Simulation summary

compound & case & functional & remark & desorption energy (E$_{des}$) [eV] \\
\hline
otherwise clean GaAs(111)B-2×2 & reaction C2H5* → C2H5(g) (desorption of a radical) at a surface As adatom, a neighbouring As bears nothing, 1.66 nm² cell & rev-vdW-DF2//r²SCAN+rVV10 & not checked against measurements & 0.81 \\